First-principles data

| crystal | space group | system | method | result |
|---|---|---|---|---|
| orthorhombic In3Co4Ge | Pmmm, No. 47 | - | r2SCAN+rVV10 | net moment 0.37 μB per atom |
| tetragonal AlGaScN3 | I4mm, No. 107 | at 5 GPa | HSE06 | calculated smallest direct gap 1.956 eV |